- Mg(N<sub>3</sub>)<sub>2</sub> in Ama2, #40: HSE theoretical band gap 5.74 eV
- Rb3YBr6 in P21/c: HSE theoretical least direct gap 5.87 eV